Simulation summary

Compound; System; Functional; Remark; ⁹¹Zr principal hyperfine coupling constant of smallest magnitude [MHz]; ⁹¹Zr hyperfine interaction tensor eigenvalue of second-largest magnitude [MHz]; A(⁹¹Zr) principal value (largest in magnitude) [MHz]
baddeleyite (ZrO₂); Si_Zr–Ta_Zr center, charge 0, spin 1/2, about C1 symmetry, nucleus: Zr with 7 O at 2.04 to 2.28 Å, 3.47 Å from the atom with the most spin; HSE06; "hardly checked against measurements for such a metal; this charge is never the stable one; the isotropic part is numerically unsure by about 3 MHz; the isotropic part lacks core polarization"; -6.02; -6.62; -10.1